{"formula": "RhSiTe", "sg": "P21/c", "xc": "HSEsol", "ε∞": 17.69, "lowest optical phonon frequency at Γ [1/cm]": 93, "highest optical phonon frequency for q → 0 including the nonanalytic term [1/cm]": 455}
{"formula": "Ga2Te5", "sg": "I4/m, #87", "xc": "r2SCAN+rVV10", "ρ_calc [g/cm^3]": 5.87, "energy relative to competing phases [meV atom⁻¹]": -15, "cohesive energy per atom [eV atom⁻¹]": 2.94, "measured": "density 5.85 g/cm³ (tetragonal, single crystal, directly measured density)"}
{"formula": "LuSc3Se4", "sg": "Pm-3m, #221", "xc": "r²SCAN", "enthalpy of formation [eV atom⁻¹]": -1.8}
{"formula": "CaSiN2", "sg": "I-42d, #122", "xc": "r2SCAN with the gap of HSE06, with independent particles", "largest principal static electronic refractive index n(0)": 2.09, "Wemple–DiDomenico oscillator energy [eV]": 9.3}
{"formula": "SbAsTe3", "sg": "R3m, #160", "case": "temperature: 300", "xc": "Boltzmann equation in PET-MAD, on a structure that the potential relaxed and DFT didn't", "phonon MFP at 50% of cumulative κL at room temperature from the Boltzmann transport equation with an MLIP [nm]": 14.4}
{"formula": "Cs4Cu6O5", "sg": "P63/m", "xc": "r2SCAN+U", "enthalpy of formation [eV atom⁻¹]": -1.0}
{"formula": "Ba2AuSe", "sg": "R-3m, #166", "xc": "a learned potential, on a structure that the potential relaxed and DFT didn't", "V_MLIP (MLIP-relaxed geometry, not DFT-relaxed) [Å³ per atom]": 35.87, "E_f (MLIP energy and geometry, not DFT-relaxed) [eV atom⁻¹]": -1.400, "MLIP energy above competing phases (MLIP-relaxed structure, no DFT relaxation) [meV atom⁻¹]": 127}
{"formula": "CdPb", "sg": "I41md, #109", "xc": "r2SCAN, for the best-conducting or the mean polarisation", "lowest plasmon energy (best-conducting or mean polarization) [eV]": 9.89}
{"formula": "La2SnH", "sg": "P4/nmm", "case": "spin-orbit: if heavy", "xc": "Eliashberg theory (on r2SCAN's linear response, with PBEsol's spin-orbit correction)", "isotropic Eliashberg Tc (r2SCAN, SOC-corrected where applicable) [K]": 0.7, "anisotropic Eliashberg Tc (r2SCAN, with any spin-orbit correction) [K]": 0.8, "electron-phonon coupling strength from r²SCAN with any correction for spin-orbit interaction": 0.48, "Allen-Dynes logarithmic average frequency ωln (r2SCAN, any SOC correction included) [meV]": 10.5, "Sommerfeld coefficient γ (r2SCAN, SOC-corrected where applicable) [mJ/(mol K²)]": 11.50, "intrinsic London penetration depth from r²SCAN, with any correction for spin-orbit coupling [nm]": 98}
{"formula": "NbAs", "sg": "I41md, #109", "xc": "r²SCAN", "magnetization M [Bohr magnetons per atom]": 0.0}
{"formula": "Zn2Ge5N8", "sg": "P-42m, #111", "xc": "HSE", "calculated bandgap energy [eV]": 2.9}
{"formula": "BiMgAlS4", "sg": "P4/nnc, #126", "xc": "r²SCAN", "ρ_calc [g/cm^3]": 4.01, "energy relative to competing phases [meV atom⁻¹]": 175, "cohesive energy per atom [eV atom⁻¹]": 3.69}
{"formula": "Hf2ZrMoO", "sg": "P4/mmm, #123", "xc": "GGA-PBEsol", "average volume per atom [Å³ per atom]": 16}
{"formula": "Zr2TaNb6Pb", "sg": "P4/mmm, #123", "xc": "GGA-PBEsol", "bulk modulus B [GPa]": 137}
{"formula": "(210) Dy3PbB surface", "sg": "Pm-3m, #221", "xc": "r²SCAN", "work function [eV]": 3.3}
{"formula": "(101) TaNiB2 surface", "sg": "Pnma, #62", "case": "no spin", "xc": "r²SCAN", "work function [eV]": 4.5}
{"formula": "Y4Pt4O13", "sg": "Imm2, #44", "xc": "DD-r2SCANH with spin-orbit coupling", "calculated bandgap energy [eV]": 1.4}
{"formula": "Hg2AsF6", "sg": "I4/mmm, #139", "xc": "r2SCAN+rVV10", "ρ_calc [g/cm^3]": 6.21, "energy relative to competing phases [meV atom⁻¹]": 190, "cohesive energy per atom [eV atom⁻¹]": 2.83, "DOS at the Fermi level [per eV per atom]": 0.25}
{"formula": "Ni3PtAl4", "sg": "P4/mmm, #123", "xc": "phonons alone in r2SCAN, at 300 K", "electron mean free path λ at room temperature (r2SCAN) [nm]": 12.0}
{"formula": "V2W2O11", "sg": "R-3m, #166", "xc": "a learned potential, harmonic, on a structure that the potential relaxed and DFT didn't", "lowest zone-center optical phonon frequency (MLIP, imaginary shown as negative) [1/cm]": -260, "highest zone-centre mode wavenumber from an ML force field neglecting LO/TO splitting [1/cm]": 1070, "MLIP-predicted frequency of the softest cell-doubling mode (negative for an unstable mode) [1/cm]": -263, "largest imaginary phonon frequency from a machine-learning potential (given as negative, 0 if none) [1/cm]": -263, "maximum phonon frequency (machine-learning potential) [1/cm]": 1077}
{"formula": "LiSi3As3", "sg": "Pbam, #55", "case": "temperature: 300", "xc": "r2SCAN+rVV10", "r2SCAN BTE lattice thermal conductivity along c at room temperature [W/m·K]": 20.46}
{"formula": "CaSb2Te4", "sg": "R-3m, #166", "xc": "AMSET without the carriers' screening of phonons (r2SCAN's bands fitted to HSE06's, with spin-orbit coupling)", "relative contribution of polar optical phonons to electron scattering in the pure crystal at 600 K [%]": 96, "AMSET peak σS² along the most favourable axis divided by σS² along the least favourable axis at equal n-type doping and 600 K": 9.3, "n-type PF_max at 600 K (AMSET, best axis) [μW/(cm K²)]": 5.9, "σ (AMSET, ne = 10¹⁹ cm⁻³, T = 600 K) [S/cm]": 87, "AMSET-calculated mobility at 600 K for an electron concentration of 10¹⁹ cm⁻³ [cm²/(V s)]": 54}
{"formula": "RaLa4Si3O13", "sg": "P63", "xc": "r²SCAN", "rigidity modulus [GPa]": 51, "Young's modulus E [GPa]": 133}
{"formula": "Nd2Cd3Zn3Ge3", "sg": "P-62m, #189", "xc": "r²SCAN", "average volume per atom [Å³ per atom]": 20}
{"formula": "Cd2Si3Se7S", "sg": "Cm", "xc": "HSE", "calculated bandgap energy [eV]": 2.7}
{"formula": "(010) Ga3AsS3 surface", "sg": "Pmn21, #31", "xc": "r2SCAN+rVV10", "surface energy γ [J m-2]": 0.7}
{"formula": "Li2MgB3", "sg": "P63/mmc, #194", "xc": "rev-vdW-DF2", "average volume per atom [Å³ per atom]": 11}
{"formula": "BiCuTe", "sg": "Pnma, #62", "xc": "r2SCAN+rVV10", "rigidity modulus [GPa]": 16, "Young's modulus E [GPa]": 44}
{"formula": "ordered Mg0.75Zn0.25O", "sg": "Pm-3m, #221", "case": "temperature: 300", "xc": "r²SCAN", "largest eigenvalue of κ_lat (r2SCAN, phonon BTE, T = 300 K) [W/m·K]": 22.88, "isotope-pure κph at room temperature, averaged over directions (BTE, r2SCAN) [W/m·K]": 23.75, "Γ_4ph/Γ_total of heat-carrying phonons at room temperature (r2SCAN, BTE) [%]": 9.5, "phonon mean free path at 50% cumulative lattice thermal conductivity at room temperature (BTE, r2SCAN) [nm]": 144.7, "κ_lat along the a axis at room temperature from the phonon Boltzmann equation in r2SCAN [W/m·K]": 22.88, "b-axis lattice thermal conductivity at room temperature from the Boltzmann transport equation with r2SCAN [W/m·K]": 22.88}
{"formula": "HfZr2Pd", "sg": "Cmcm, #63", "xc": "r²SCAN", "electron group velocity at the Fermi surface [10⁵ m/s]": 2.35}
{"formula": "Hf6NbN7", "sg": "R-3, #148", "xc": "r²SCAN", "average volume per atom [Å³ per atom]": 11}
{"formula": "Lu4C3", "sg": "I-43d, #220", "xc": "TASK", "calculated direct–fundamental bandgap difference (TASK) [eV]": 0.00}